First-principles data

Q: What does r2SCAN give for Ba$_2$CaB$_2$O$_6$ (#166)?
A: The formation energy per atom is -3.1 eV atom⁻¹.

Task: estimate the r2SCAN result for ErFeGa5 (P4/mmm) (remark: doubtful: it includes the strain energy of another functional's geometry).
Answer: formation energy per atom -0.4 eV atom⁻¹

When V2C (phase not stated) is measured, the formation enthalpy is -35.4 kcal/mol (298 K).
Task: estimate the OFR2 result for divanadium carbide (#164).
Answer: formation energy per atom -0.6 eV atom⁻¹

Task: estimate the PBEsol result for MgFeO2 (Pmmm).
Answer: formation energy per atom -1.8 eV atom⁻¹

Task: estimate the PBEsol result for Nb$_3$Co$_2$PtSi$_3$ (#156).
Answer: formation energy per atom -0.4 eV atom⁻¹

Task: estimate the rVV10 result for Ca$_2$NiCu$_3$Ga$_4$ (#115) (remark: doubtful: it includes the strain energy of another functional's geometry).
Answer: formation energy per atom -0.3 eV atom⁻¹

Q: What does HSE06 give for rubidium germanium chloride (#63)?
A: The formation energy per atom is -1.3 eV atom⁻¹.

Q: What does PBEsol give for W$_3$N (#182)?
A: The formation energy per atom is -0.1 eV atom⁻¹.

Q: What does GAM give for Ga$_6$AlP$_6$Sb (#160) (remark: doubtful: it includes the strain energy of another functional's geometry)?
A: The formation energy per atom is -0.2 eV atom⁻¹.

Q: What does r2SCAN give for ordered In$_{0.4}$Ga$_{0.2}$Al$_{0.4}$P (#119)?
A: The formation energy per atom is -0.5 eV atom⁻¹.

Task: estimate the MS1 result for RbSnTe$_2$ (#140) (remark: doubtful: it includes the strain energy of another functional's geometry).
Answer: formation energy per atom -0.6 eV atom⁻¹

Q: What does PBEsol give for nickel antimonate (#65)?
A: The formation energy per atom is -1.3 eV atom⁻¹.